Q: What does r2SCAN meta-GGA give for ZrPt2Au (space group I4/mmm)?
A: The real part of the dielectric function at 633 nm is 12 and the imaginary part of the dielectric constant at a wavelength of 633 nm is 24.